PBEsol gives Al2GaIn3N6 in Cm (-1.2% biaxial strain in the (001) plane) a directionally averaged hole effective mass (harmonic mean) of 0.372 m0, a ΔE vs. the undeformed cell of 3.287 meV/atom and a mean in-plane stress σ∥ (positive = tensile) of -3.343 GPa.